First-principles data

At the DFT (r2SCAN) level, SrAl2GeO6 in C2/c shows an elastic constant (C11) of 59.7 GPa, an elastic constant (C12) of 40.5 GPa, an elastic constant (C13) of 60.0 GPa, an elastic constant (C22) of 68.2 GPa, an elastic constant (C23) of 39.5 GPa and an elastic constant (C33) of 199 GPa.
At the DFT (r2SCAN) level, Na2RuCl6 in P2_1/c shows a field gradient Vzz (Na) of 0.45 ×10²¹ V/m², a field gradient's asymmetry (Na) of 0.39, a quadrupole coupling size (Na) of 1.12 MHz, a highest NQR line (Na) of 0.575 MHz, a field gradient Vzz (Ru) of 20.3 ×10²¹ V/m² and a field gradient's asymmetry (Ru) of 0.15.